| crystal | space group | system | method | remark | result |
|---|---|---|---|---|---|
| α-quartz SiO2 | P3221 | Al on Si's site, charge -1, atom: O with 1 Si at 1.58 Å and 1 Al at 1.73 Å, 1.7 Å from the defect | DFT (r2SCAN) | - | Bader charge of O (ground state) -1.61 e; change in the Bader charge of O (from the perfect crystal) 0.01 e |
| monoclinic HfO2 | P21/c | Al on Hf's site next to N on O's site, charge +2, on the O site with 3 Hf at 2.04 to 2.14 Å | DFT (r2SCAN) | - | Bader charge of O (one atom 3.4 Å from the defect's centre, the higher in value of 2 sorts there) -1.30 e; Bader charge of Hf (one atom 3.4 Å from the defect's centre) 2.62 e; Bader charge of Hf (mean over 2 atoms 3.7 Å from the defect's centre) 2.67 e; Bader charge of O (one atom 4.1 Å from the defect's centre) -1.31 e; Bader charge of O (one atom 5.4 Å from the defect's centre) -1.32 e |
| InGaZnO₄ (IGZO) | #10 | Hf–Mg defect pair (Hf_In–Mg_Zn), q = +1 defect on the In lattice site with d(In–O) = 2.17–2.23 Å (×6), Ga/Zn row-ordered model | DFT (r2SCAN) | - | Bader charge of O (one atom 3.0 Å from the defect's centre, the higher in value of 2 sorts there) -1.31 e; Bader charge of O (one atom 3.2 Å from the defect's centre) -1.32 e; Bader charge of O (one atom 3.5 Å from the defect's centre) -1.34 e; Bader charge of O (one atom 3.8 Å from the defect's centre) -1.31 e; Bader charge of Ga (one atom 4.1 Å from the defect's centre) 1.89 e; Bader charge of O (one atom 4.2 Å from the defect's centre) -1.30 e |
| α-alumina | #167 | C–N defect pair (C_Al–N_O), charge 0, atom: O with 1 C at 1.36 Å and 2 Al at 1.97 to 2.21 Å, 1.4 Å from the defect | DFT (r2SCAN) | - | Bader charge of O (ground state) -1.40 e; change in the Bader charge of O (from the perfect crystal) 0.27 e |
| baddeleyite (zirconia) | - | Si–O defect pair (Si_Zr–Oᵢ), charge 0, atom: O with 1 O at 1.46 Å, 1 Si at 1.75 Å and 1 Zr at 2.44 Å, part of the defect | DFT (r2SCAN) | - | Bader charge of O (ground state) -0.83 e |
| Si(100)-(2×1), with one OH and one H on each dimer, and every OH on the same side of the row | - | surface O atom (bonded to H and Si, and to Al of the adsorbate; donating an H bond to O; level with the adsorbate-free surface's top heavy atom) beside intact adsorbed AlMe2Cl, coverage 0.85 per nm² | r²SCAN on r²SCAN+rVV10 geometries | - | Bader charge of O (ground state) -1.58 e; Bader charge of O (with the core hole, counting its charge) -0.97 e |
| HfZrO₄ (HZO) | #7 | Ga–H defect pair (Ga_Hf–Hᵢ), ferroelectric orthorhombic phase with alternating (001) planes of Hf and Zr, q = -2 | DFT (r2SCAN) | - | Bader charge of O (one atom 2.7 Å from the defect's centre) -1.33 e; Bader charge of O (one atom 3.0 Å from the defect's centre) -1.34 e; Bader charge of O (one atom 3.1 Å from the defect's centre) -1.35 e; Bader charge of O (mean over 3 atoms 3.3 Å from the defect's centre) -1.34 e; Bader charge of O (one atom 3.4 Å from the defect's centre) -1.33 e; Bader charge of O (one atom 3.5 Å from the defect's centre) -1.27 e |
| HfN | Fm-3m | interstitial O, most stable site, O next to 4 Hf and 4 N | DFT (r2SCAN) | - | Bader charge of O -1.25 e; Bader volume of O 7.4 Å³ |
| clean (110) surface of IrO₂ | - | surface O atom (bonded to 3 Ir; 1.1 Å below the surface's top heavy atom; one of 12 alike) | r²SCAN on r²SCAN+rVV10 geometries | the thin slab distorts | Bader charge of O (ground state) -0.87 e; Bader charge of O (with the core hole, counting its charge) -0.63 e; range of the initial-state O 1s shifts over the like atoms (highest less lowest) 0.14 eV |
| bixbyite indium oxide | - | Mg–vacancy defect pair (Mg_In–v_O), charge +1, on the In site with 6 O at 2.13 to 2.23 Å, atom: O with 1 Mg at 2.10 Å and 3 In at 2.11 to 2.27 Å, 2.1 Å from the defect | DFT (r2SCAN) | - | Bader charge of O (ground state) -1.34 e; change in the Bader charge of O (from the perfect crystal) -0.05 e |
| adsorbate-free β-Si₃N₄(0001) | - | O atom (bonded to O, and to Si of the surface) of intact adsorbed O2, areal coverage of 0.67 per square nanometer | r²SCAN on r²SCAN+rVV10 geometries | the surface is metastable, as it has a lower form; at best metastable, as a reacted form is lower | Bader charge of O (ground state) -0.81 e |
| TiN(001)/a-HfO₂/TiN(001) stack with 5.2 extra O atoms per nm² | - | O atom (bonded to 1 Ti at 1.89 Å and 2 Hf at 2.06 to 2.26 Å; 1.9 Å into the amorphous HfO2 from the electrode's outer plane) in a stack | DFT (r2SCAN) | one small model of the interface; the stack has a lower, rebuilt form | Bader charge of O (ground state) -1.28 e; gain of electrons on the atom with a core hole (in the bands within about 1 eV of the Fermi level) 0.00 |
| amorphous SiO₂ film with Mo(110) top and bottom electrodes and 1.8 × 10¹⁴ cm⁻² of extra oxygen | - | O atom (bonded to 2 Si at 1.62 Å with an angle of 139°; 4.4 Å into the amorphous SiO2 from the electrode's outer plane) in a stack | DFT (r2SCAN) | one small model of the interface; the stack has a lower, rebuilt form | Bader charge of O (ground state) -1.68 e; gain of electrons on the atom with a core hole (in the bands within about 1 eV of the Fermi level) 0.00 |
| a-HfO₂ with W(110) top and bottom electrodes | - | O atom (bonded to 2 Hf at 1.88 to 2.03 Å with an angle of 114°; 3.6 Å into the amorphous HfO2 from the electrode's outer plane) in a stack | DFT (r2SCAN) | one small model of the interface; the stack has a lower, rebuilt form | Bader charge of O (ground state) -1.24 e; gain of electrons on the atom with a core hole (in the bands within about 1 eV of the Fermi level) 0.00 |
| hydroxylated wurtzite ZnO(0001), with 5.6 bridging OH per nm² | - | O atom (bonded to H and C, and to Zn of the surface; accepting an H bond from O, donating an H bond to O) of intact adsorbed EtOH, coverage 0.92 per nm² | r²SCAN on r²SCAN+rVV10 geometries | the slab has an unscreened polarization field; at best metastable, as a reacted form is lower; a bond of the surface opens | Bader charge of O (ground state) -1.24 e; Bader charge of O (with the core hole, counting its charge) -0.74 e; adsorbate's gain of Bader electrons with the core hole (which overstates the charge transfer) 0.24 |
| TiAl | P4/mmm | O migration by the interstitial mechanism, at the highest saddle for diffusion within the (001) plane, O next to 4 Al and 2 Ti | DFT (r2SCAN) | run without spin, though r2SCAN would give the crystal moments | Bader charge of O -1.82 e; Bader volume of O 11.4 Å³ |